First-principles data

Calculations on ScVSb [I4/mmm] with PET-MAD-S 1.6 (machine-learned potential) yield a shear modulus (Hill average) of 40.96 GPa, a Young's modulus (Hill average) of 106.2 GPa, an elastic constant C11 of 115.1 GPa, an elastic constant C12 of 79.40 GPa, an elastic constant C13 of 57.70 GPa and an elastic constant C33 of 166.6 GPa.
With PET-OMat-S (machine-learned potential), we obtain for tetragonal YPt$_{5}$As [P4/mmm, #123] a shear modulus (Hill average) of 55.88 GPa, a Young's modulus (Hill average) of 151.2 GPa, an elastic constant C11 of 234.0 GPa, an elastic constant C12 of 146.2 GPa, an elastic constant C13 of 134.3 GPa and an elastic constant C33 of 239.7 GPa.
With MACE-MPA-0 (machine-learned potential), we obtain for orthorhombic Fe$_{5}$Pt$_{4}$Mn [Pmmm, #47] a shear modulus (Hill average) of 73.21 GPa, a Young's modulus (Hill average) of 191.9 GPa, a Poisson's ratio (Hill average) of 0.311, a longitudinal speed of sound in a polycrystal of 4.442 km/s, a transverse speed of sound in a polycrystal of 2.328 km/s and an elastic Debye temperature of 324.0 K.
Calculations on trigonal SrRuTeO$_{6}$ [P$\bar{3}$1c, #163] with MACE-MPA-0+D3(BJ) (machine-learned potential) yield a shear modulus (Hill average) of 37.98 GPa, a Young's modulus (Hill average) of 98.91 GPa, a highest zone-centre vibration of the computed cell of 599.7 cm⁻¹, an energy relative to the P312 order of -1.172 meV/atom, a Poisson's ratio (Hill average) of 0.302 and a longitudinal speed of sound in a polycrystal of 5.048 km/s.